CaPd₃S₄ (Pm-3n) | rev-vdW-DF2 | calculated energy gap between occupied and unoccupied states: 0.000 eV
Ti2RuCoSi2 (Pmn21), (100) surface, 5.7 Å film | HSEsol | calculated bandgap energy: 0.0 eV